Calculated properties

We ran r2SCAN with spin-orbit coupling on Pb3NaSbS5 (P1, No. 1) and found that its fraction of the CBM spin texture along a single axis (r2SCAN) is 81 %, its CB-edge spin splitting Δ_c from r2SCAN is 75 meV, its fraction of the valence-band-edge spin texture along a single axis (r2SCAN) is 79 %, its VBM spin splitting (r2SCAN) is 27 meV and its Rashba parameter at the conduction band minimum (r2SCAN) is 1.18 eV Å. When InPb2S2I (R3m, No. 160) is calculated with r2SCAN with spin-orbit coupling, the fraction of the CBM spin texture along a single axis (r2SCAN) is 100 % and the ΔE_valley (VBM, r2SCAN) is 0.000 meV.